First-principles data

Crystal & Space group & Case & Functional & CBM depth below vacuum [eV] \\
\hline
Bi$_{3}$AsS$_{3}$ & P2$_{1}$/m, No. 11 & (010)-oriented surface, 4.1 Å slab & PBEsol & 4.21 \\